According to r2SCANh, SnSi5 in I-4m2 (+1.2% uniaxial strain along [110]) has a theoretical band gap of 0.9 eV.

According to HSE06 hybrid DFT, ZnNa4P2 in No. 166 has a theoretical band gap of 1.6 eV.

According to r2SCAN meta-GGA, Ga2TiMg5 in No. 21 (remark: without LO-TO splitting) has an ω_max(Γ) of 307 1/cm.

According to evGW@r2SCAN, wurtzite-stannite CdCu2SiS4 (uniaxial strain ∥ [010]: -1.5%) (remark: doubtful: the differences between the cells may be largely numerical noise or rounding) has a theoretical band gap of 2.1 eV. Measurements on unstrained CdCu2SiS4 (orthorhombic, Pmn21) find a band gap of 2.45 eV.

According to r2SCAN meta-GGA, ordered Ba1.5Sr0.5SiS4 in No. 5 (remark: doubtful) has an orientationally averaged effective hole mass (harmonic average) of 1.438 m0.

According to r2SCAN+D3(BJ), IrNaCs2Cl6 in No. 225 (uniaxial strain ∥ [110]: +1.6%) has a lowest zone-center optical phonon frequency (negative if imaginary) of 50.91 1/cm, a direction-averaged optical dielectric constant of 3.112 and a long-wavelength refractive index n_∞ averaged over polarisation directions of 1.764.

According to r2SCAN meta-GGA, AlCaAsO in No. 186 has a theoretical band gap of 2.5 eV.

At the MS0 level, ordered In0.25Al0.5Ga0.25As0.5Sb0.5 in No. 6 shows an E_f of -0.3 eV/atom.

At the rev-vdW-DF2 level, beta-PdCu shows a density of states within about 0.4 eV of the Fermi energy of 1.167 states/eV per atom.

At the MACE-MPA-0 (machine-learned potential) level, AuAgRb2Te2 in No. 187 shows an E_f of -0.7 eV/atom.

At the HSE06+D3 level, NaH2N in No. 113 (-1% equibiaxial strain in (001)) shows a theoretical band gap of 4.1 eV.

According to MACE-MPA-0 (machine-learned potential), Si2CGe in No. 42 (ε = -2.4% along [001], all other strain components zero) has a lowest zone-center optical phonon frequency (negative if imaginary) of 139.7 1/cm.